Simulation summary

According to r2SCAN+rVV10, a MgAg (110)/Ag2GeS3 (100) stack (remark: this method failed a lab check: work of separation) has an ideal work of separation of 0.94 J m⁻².
According to r2SCAN+rVV10, a ZrMo2 (111)/Ti6O (0001) stack has an ideal work of separation of 5.87 J m⁻², a minimum interfacial distance of 2.79 Å and an interfacial contact potential of 0.29 eV.
At the r2SCAN with HSE06 band edges level, the tin/3C-SiC (110) interface (remark: this method failed its lab check) shows an electron Schottky barrier of 0.43 eV and a hole Schottky barrier of 1.79 eV.
At the r2SCAN+rVV10 with HSE06 band edges level, R-3c NdAlO3(0001) on R-3m AgScO2(0001) (remark: 4f levels left out) shows a valence band offset (NdAlO3 relative to AgScO2) of -1.31 eV and a conduction band offset (NdAlO3 relative to AgScO2) of 0.84 eV.
At the r²SCAN level, the YAu/silicon (111) interface shows an energy per unit interface area of 0.61 J m⁻².
According to r2SCAN+rVV10 with HSE06 band edges, potassium tetrachloroplatinate (111) on top of ScAlN2 (010) [wurtzite (10-10)] has a valence band offset (K2PtCl4 relative to ScAlN2) of -1.30 eV and a conduction band offset (K2PtCl4 relative to ScAlN2) of -2.44 eV.
At the r2SCAN+rVV10 level, a ruthenium dioxide (101)/Ir3Si (101) stack shows an ideal work of separation of 2.72 J m⁻², a minimum interfacial distance of 1.68 Å and an interfacial contact potential of 0.13 eV.
At the HSE06 with r2SCAN's spin-orbit shift level, Mo0.25W0.75Te2 on BiOBr (remark: unreliable, as it has next to no gap) shows a calculated energy gap of BiOBr of 3.083 eV and a calculated energy gap of Mo0.25W0.75Te2 of 1.223 eV.
At the r2SCAN+rVV10 level, osmium (0001) in contact with ceria (111) shows a film–substrate separation of 1.97 Å.
According to r2SCAN+rVV10, a tungsten carbide (10-10)/zinc rhodium oxide (110) stack (remark: this method failed a lab check: work of separation) has an ideal work of separation of 2.93 J m⁻².
According to r2SCAN+rVV10, a zinc oxide (11-20)/Lu2WO6 (100) stack has an ideal work of separation of 1.47 J m⁻², a minimum interfacial distance of 2.03 Å and an interface dipole potential of 1.16 eV.
According to a dielectric-dependent hybrid with spin–orbit coupling, the PbZr0.75Hf0.25O3/lanthanum indate interface on LaInO3(001) has a valence band offset (PbZr0.75Hf0.25O3 relative to LaInO3) of 0.690 eV, a calculated energy gap of PbZr0.75Hf0.25O3 of 3.492 eV and a calculated energy gap of LaInO3 of 4.780 eV.
At the r2SCAN+rVV10 level, a copper tungsten sulfide (001)/NiSi3P4 (100) stack shows an ideal work of separation of 0.08 J m⁻², a minimum interfacial distance of 3.21 Å and an interface dipole potential of -0.11 eV.
At the r2SCAN+rVV10 with HSE06 band edges level, the dicobalt silicide (101)/yttrium fluorosulfide (0001) interface (remark: this method failed a lab check: a barrier's change between two metals on one substrate) shows an electron Schottky barrier of 1.89 eV and a hole Schottky barrier of 1.64 eV.
At the r2SCAN+rVV10 with HSE06 band edges level, Fm-3m CaF2(110) on F-43m ZnTe(110) shows a valence band offset (CaF2 relative to ZnTe) of -4.38 eV and a conduction band offset (CaF2 relative to ZnTe) of 3.08 eV.
According to r2SCAN+rVV10, a Ba3P4 (010)/lithium peroxide (10-10) stack has an ideal work of separation of 1.21 J m⁻², a minimum interfacial distance of 2.35 Å and an interface dipole potential of -0.18 eV.
According to r2SCAN+rVV10, a tungsten mononitride (0001)/monoclinic HZO (102) [ferroelectric hafnia (210)] stack has a minimum interfacial distance of 1.97 Å and an interface dipole potential of 1.40 eV.
According to r2SCAN+rVV10 with HSE06 band edges, Cmcm La3TaO7(001) on Fd-3m La2Hf2O7(110) has a valence band offset (La3TaO7 relative to La2Hf2O7) of 0.49 eV and a conduction band offset (La3TaO7 relative to La2Hf2O7) of -0.49 eV.
According to r2SCAN+rVV10, a barium tungstate (001)/strontium bismuth tantalate (100) stack has a minimum interfacial distance of 2.39 Å and an interface dipole potential of -1.20 eV.
According to r2SCAN+rVV10, bismuth (0001) in contact with nickel monosilicide (210) has an ideal work of separation of 1.06 J m⁻², a work of adhesion (limited to the metal's work of cohesion) of 0.62 J m⁻², a wetting angle of 0 ° and a film–substrate separation of 1.92 Å.
At the r2SCAN+rVV10 with HSE06 band edges level, the cobalt disulfide (100)/antimony trisulfide (100) interface (remark: this method failed a lab check: a barrier's change between two metals on one substrate) shows an electron Schottky barrier of 0.49 eV and a hole Schottky barrier of 1.29 eV.
At the r2SCAN+rVV10 level, F-43m GaN(110) on F-43m YPtSb(110) shows an ideal work of separation of 1.73 J m⁻², a minimum interfacial distance of 2.26 Å and an interface dipole potential of 0.45 eV.
At the r2SCAN+rVV10 level, F-43m CuBr(110) on P-4m2 Ga2AsP(112) [zincblende (110)], fit 2 (remark: not checked against measurements) shows a valence band offset (CuBr relative to Ga2AsP) of 0.31 eV and a conduction band offset (CuBr relative to Ga2AsP) of -0.21 eV.
At the r2SCAN+rVV10 level, an aluminum fluoride (01-12)/tin dioxide (100) stack shows an ideal work of separation of 1.35 J m⁻², a minimum interfacial distance of 1.95 Å and an interface dipole potential of 2.04 eV.